Calculated properties

According to RPBE//rev-vdW-DF2, the reaction Si3H8* → SiH3SiH2SiH2* + H* on Si-terminated tetragonal MoSi2(112) precovered with 3.6 (Cp) per nm² (1.65 nm² cell) (remark: the layer rearranges into a higher form than its reference, and a lower one may exist; the search may have missed a lower arrangement of the layer) has an activation barrier for the back reaction starting from separately adsorbed products of 1.15 eV and an apparent activation barrier, referenced to the gas-phase reactant of 2.10 eV.

At the HSE06-D3(BJ)//r2SCAN+rVV10 level, the reaction Mg-O-H* + SiH3(NiPr2) → Mg-O-SiH3* + HNiPr2 (next cycle's ligand exchange; following O-H* + MgCp2 → O-Mg(C5H5)* + CpH and then O-Mg(C5H5)* + H2O → O-Mg(OH)* + CpH; the grafted Mg is bonded to two O and one OH of the surface) on α-cristobalite SiO₂(101) with a single-silanol surface concentration of 4.9 × 10¹⁴ cm⁻² (1.63 nm² cell) (remark: r2SCAN+rVV10 missed its lab check on barriers; a higher saddle may lie on the way; the reference surface relaxed to a lower form; the starting fragment isn't quite the equation's; the surface rearranged as it relaxed) shows a transition-state energy above the adsorbed reactants of 0.55 eV, a ΔE‡ relative to separated reactants of -0.54 eV and a backward barrier from an intermediate of 0.24 eV.

According to PBEsol ΔSCF on r2SCAN geometries, Hf on Ge's site next to interstitial H in alpha-quartz GeO2 in P3121 (charge +1, atom: O with 1 H at 1.02 Å, 1 Ge at 1.83 Å and 1 Hf at 2.08 Å, 1.0 Å from the defect) (remark: such values missed their lab check) has an O 1s binding energy shift with respect to the pristine bulk of 2.24 eV.

At the B3LYP-D4/C-PCM level, the first intermediate in H₃PO₄-induced Si–O bond rupture in water for a Si(OH)₂F–OSiH₃ cluster representing SiO₂ (6 further explicit waters, etchant at 1 mol/L, associative path; at this point: adduct) shows a Si–O(leaving group) distance of 1.653 Å.

According to TASK, a near-interface O vacancy with incorporated N in the GeO₂/Ge(001) stack (0.4 Å into the amorphous GeO2 from interface 1) (remark: one site in one model; shallow levels aren't counted) has a Fermi-level-independent charge state within the band gap of Ge of -1 e.

At the r2SCAN meta-GGA level, polar o-ZrO₂ co-doped with cation-site Al (6.25%) and anion-site Cl (3.12%) (stress-free, one quasi-random Zr30Al2O62Cl2 cell) (remark: not checked against measurements; uncertain, as one strain is very soft) shows a Hill average of the bulk modulus, KH of 166 GPa and a Hill average of the shear modulus, μH of 85 GPa.

At the r2SCAN molecular dynamics level, the recoil ejection of H from the surface of initially clean asymmetric-dimer Ge(100)-p(2×2) with HF added to a coverage of 0.8 × 10¹⁴ cm⁻² (kick along the outward normal to the H atom, which has 1 H-Ge bond to the surface and lies 0.14 Å below the highest atom, 1.28 nm² cell at 0 K, one trajectory after a recoil of 3.259 eV) shows a peak restoring force on H of 2.67 eV/Å, an upward shift of the hydrogen atom where the force is largest of 0.53 Å, a polar ejection angle θ as the H clears the surface of 22 deg, a kinetic energy of the outgoing hydrogen atom transverse to the surface normal as it comes free of 0.03 eV, an Ek(slab) when the H gets clear of the surface of 0.02 eV and a greatest atomic displacement in the substrate at the instant the recoiling H escapes of 0.03 Å.

At the transition-state theory on PBEsol level, one Pt adatom at the A step of Zn(0001), the step with a square microfacet (remark: the same calculation in r2SCAN+rVV10 missed its lab check on barriers; the adatom is metastable, as it's lower once it enters or rearranges the surface; probably depends on the cell's size; the prefactor is assumed, and may be tenfold off) shows a hop frequency per pathway along the bottom of the step at 25 °C of 1.6e+10 s⁻¹, a hop frequency per pathway along the bottom of the step at 100 °C of 6.7e+10 s⁻¹ and a hop frequency per pathway along the bottom of the step at 250 °C of 3.7e+11 s⁻¹.

At the r2SCAN meta-GGA level, a Ga atom (bonded to 5 O at 1.83 to 2.13 Å) in a-Ga-Zn-O (cation ratio Ga:Zn = 2:1) (defect-free, quenched sample 7) (remark: such values missed their lab check; a learned potential made the glass) shows a quadrupole interaction constant C_Q of the ⁷¹Ga nucleus of 25.1 MHz and a quadrupole asymmetry parameter η of 0.71.

According to GGA-PBEsol, a single W adatom on the Al(111) surface whose outermost layer is one-quarter Si (remark: not checked against measurements; the adatom is metastable, as it's lower once it enters or rearranges the surface; it may sink or react before it hops; the added element's arrangement is assumed) has an adatom migration barrier for hopping in the most favorable direction of 1.381 eV and an exchange diffusion barrier with a surface atom of 0.137 eV.

According to ωB97M-V/SMD//B3LYP-D4 with 12 explicit outer waters, the monocation [Y(C₂H₄NO₂)(OH)(H₂O)₅]⁺ in water solution (dodecahedral, singlet, ligand bound by 1 amine N and 1 carboxyl O; ligand, in any protonation state: glycinate) has a net intrinsic atomic orbital charge of the outer-sphere water molecules of 0.21 e.

At the TASK level, an N vacancy with added F near the interface of Al2SiO5 on GaN(0001) (1.5 Å into the GaN from interface 1, the Ga face, (0001), of GaN against Al2SiO5) (remark: one site in one model; its depth differs with its charge; the same calculation in HSE06 missed its lab check) shows a defect transition level (+2/0) above EV of GaN of 1.80 eV.

According to HSE06 hybrid DFT, Ge_Pb in orthorhombic PbZrO₃ in Pbam, orthorhombic (on the 4g site with 4 O neighbours at a mean 2.50 Å, with the pure elements as reservoirs) (remark: not checked against measurements) has a formation energy ΔEf with the Fermi level at the center of the bandgap of 0.21 eV, a thermodynamically stable charge state at EF = E_VBM + Eg/2 of 0.00 e, a defect formation energy ΔHD,q (q = +2, EF = EV) of -3.14 eV, a defect formation energy ΔHD,q (q = 0, EF = EV) of 0.21 eV and a defect formation energy ΔHD,q (q = -2, EF = EV) of 7.83 eV.

At the HSE06-D3(BJ)//r2SCAN+rVV10 with a ωB97M-V cluster correction level, the reaction N-H* + N-Ti(NMe2)3* → (N)2Ti(NMe2)2* + HNMe2 (later ligand exchange; following N-H* + Ti(NMe2)4 → N-Ti(NMe2)3* + HNMe2; the grafted Ti is bonded to one NH of the surface) on (0001)-oriented beta-Si₃N₄ with surface concentrations of 6.0 NH₂/nm2 and 6.0 NH/nm2 (1.50 nm² cell) (remark: not checked against measurements; may be largely strain) shows a ΔE_rxn (to separated products) of 0.55 eV, an energy change to the adsorbed products, before desorption of 0.17 eV and an energy cost of releasing the product molecule from the surface into the gas phase of 0.38 eV.

According to r2SCAN+rVV10//rev-vdW-DF2, dissociation of adsorbed N₂ into 2 adsorbed N atoms on Pt(111) (remark: not checked against measurements) has a reaction energy at infinite separation of the adsorbed species of 0.38 eV.

At the r2SCAN-D4/SMD//B3LYP-D4 level, water attack facilitated by H₃PO₄(aq) on the SiN_x model cluster Si(NHSiH₃)₂(NH₂)-NHSiH₃ with rupture of the Si–N bond (3 further explicit waters, etchant at 1 mol/L, associative path) (remark: this method missed its lab check; another of the molecules may react from a side branch more easily; ωB97M-V's Si-N barriers are far below those from measured etch rates) shows a Gibbs free energy of activation ΔG‡ at 25 °C for the greatest climb from the reactants or any previously reached minimum of 37.4 kJ mol⁻¹ and a common logarithm of the transition-state theory (TST) rate per bond per second in 1 molar etchant at 25 °C of 6.2.